DFT results

We ran GGA-PBEsol on ScBi3Al2O9 (C2/m, No. 12) (lattice fixed to that of ScBi3Fe2O9) and found that its calculated electronic band gap is 1.4 eV. We ran GGA-PBEsol on Pb6SiGeO2 (P4/mmm, No. 123) (lattice fixed to that of Ca6SiGeO2) and found that its calculated electronic band gap is 0.0 eV. When MgPb2ZnTe4 (P3m1, No. 156) is calculated with r2SCAN0, the calculated electronic band gap is 2.0 eV. When PbBi2S4 (R-3m, No. 166) is calculated with GW (G0W0 from r2SCAN), the calculated electronic band gap is 1.2 eV. We ran HSE06 on Co4NiVS8 (R3m) (+1% biaxial strain in the (0001) plane) (remark: doubtful: the step to a band edge, which was taken from another method's bands, may not hold here) and found that its calculated electronic band gap is 0.2 eV. We ran r2SCAN+rVV10 on Pb2AlBiO6 (Fm-3m, No. 225) (lattice fixed to that of Ba2AlBiO6) (remark: doubtful: the gap is so narrow that the bands may be crossed or inverted) and found that its calculated electronic band gap is 0.1 eV. We ran rSCAN on PdPt3Si4 (P-1, No. 2) and found that its calculated electronic band gap is 0.0 eV. We ran HSE06 on MgSn2Bi2 (Cmc21, No. 36) and found that its calculated electronic band gap is 0.0 eV. We ran GW (G0W0 from HSE06) on Ga2Al2As3Sb (R3m, No. 160) and found that its calculated electronic band gap is 1.2 eV. When Sn2H2Cl4 (P21/c, No. 14) (external pressure of 1.5 GPa) is calculated with DD-RSH-CAM, the calculated electronic band gap is 5.4 eV. We ran SG4 on V2Ta3W2C7 (R3m) and found that its calculated electronic band gap is 0.0 eV. We ran r²SCAN on kesterite Cu2ZnSnSe4 (I-4, No. 82) (strained +1.5% in shear between [100] and [001]) (remark: doubtful: the gap is so narrow that the bands may be crossed or inverted) and found that its calculated electronic band gap is 0.1 eV. Measurements on unstrained Cu2ZnSnSe4 (I-4) find a band gap of 1.0 eV (direct). When Ti5Al2C3 (R-3m) is calculated with r2SCAN+rVV10, the calculated electronic band gap is 0.0 eV. When RhBiSe (P213, No. 198) (+3% biaxial strain in (111), no Poisson relaxation) is calculated with HSE06, the calculated electronic band gap is 0.5 eV. We ran GLLB-SC on MgCdPbHgSe4 (I-4) and found that its calculated electronic band gap is 1.8 eV. We ran r2SCAN+D3(BJ) on GaSeS (P-1) and found that its calculated electronic band gap is 1.0 eV. When Cs2K4I5Br (Amm2, No. 38) (strained +5.4% in shear between [001] and [010]) is calculated with HISS+SOC, the calculated electronic band gap is 4.8 eV. We ran HSE06 on Ba3Gd2Se6 (I4/mmm) (on the lattice of Ba3Lu2Se6) and found that its calculated electronic band gap is 2.0 eV. When C26H16Te2 (P21/c, No. 14) is calculated with HSE06+D3, the calculated electronic band gap is 2.7 eV. We ran HSE06 on PdAuAg2 (P-3m1) and found that its calculated electronic band gap is 0.0 eV. When WMo2S2Se4 (Cm) (-3.6% biaxial strain in the (001) plane) is calculated with HSE06+D3, the calculated electronic band gap is 1.4 eV. When Na6AsPS8 (Pm, No. 6) (under uniaxial strain of +2% in the [001] direction) is calculated with PBE0, the calculated electronic band gap is 4.1 eV. We ran HSE06 on Np2Rh2Al (P4/mbm) and found that its calculated electronic band gap is 0.0 eV. We ran optPBE-vdW on In5GaAs2Sb4 (Cm) (+0.5% biaxial strain in the (010) plane) and found that its calculated electronic band gap is 0.0 eV.